Calculated properties

[PBEsol] rhombohedral Pb5Se4Te in R3m: volume per atom = 31.6 A^3/atom
[r²SCAN+D3(BJ)] trigonal ZnGa2S4 in P-3m1, at a pressure of 2 GPa: volume per atom = 19.3 A^3/atom